DFT results

With PBEsol, we obtain for hieratite (K2SiF6) a static εr of 5.9.
Calculations on a silicon substitutional on carbon (next to 1 Al and 3 W) in trigonal tungsten aluminum carbide WAlC2 (#156) (1 in 18) with r²SCAN yield a lattice parameter along the a axis of 3.340 Å, a c lattice constant of 5.404 Å, a mean distance between the dopant and its 4 nearest neighbours of 2.437 Å and a relative change in mean atomic volume of 3.480 %.